Simulation summary

Compound & System & Theory & Remark & ¹⁷O NMR quadrupolar coupling parameter C_Q [MHz] & Asymmetry parameter η of the electric field gradient tensor \\
\hline
amorphous InGaZnO4 & O atom (bonded to 3 In; 3.19 Å from the defect) at an O vacancy holding one H (charge -1; as H on metal; the missing O was bonded to 2 In and 1 Ga; nearest metals In at 1.9 Å, In at 2.5 Å, Ga at 3.1 Å, Ga at 3.7 Å and Ga at 3.8 Å) & r2SCAN meta-GGA & such values missed their lab check; a learned potential made the glass; it may ionize in a larger cell; metals trap two of the electrons, and in HSE06 such forms are almost never as stable as charge +1; the sign means little, as η is near 1 & 5.08 & 0.96 \\